Crystal & System & Method & Remark & ⁷¹Ga quadrupolar coupling constant C_Q [MHz] \\
\hline
amorphous InGaZnO4 of low density (5.24 g/cm³) & Ga atom (bonded to 4 O; 3.69 Å from the defect) at an O vacancy holding two H (charge +2; as one H on metal and a hydroxyl; the missing O was bonded to 2 Ga and 2 Zn; nearest metals Ga at 1.8 Å, Ga at 1.9 Å, Zn at 2.6 Å, Zn at 3.4 Å and Zn at 3.6 Å) & LAK on r2SCAN geometries & such values missed their lab check; a learned potential made the glass; includes a lasting rearrangement of the glass & -7.3 \\